Ta5Cu (Cmmm)
functional: r2SCAN
volume per atom: 17.1 Å3/atom